Hf$_2$Ta$_2$Se$_7$Te (Pm, monoclinic), neutral vacant Ta site (site 2 of 2), 24-atom cell, from the pure elements by optB88-vdW (remark: doubtful: it includes the strain energy of another functional's geometry) -> formation energy 2.8 eV
Zn$_2$SSe (Pm, monoclinic), neutral S antisite on the Se site (site 3 of 3), 24-atom cell, from the pure elements by BLYP (remark: doubtful: it includes the strain energy of another functional's geometry) -> formation energy -0.4 eV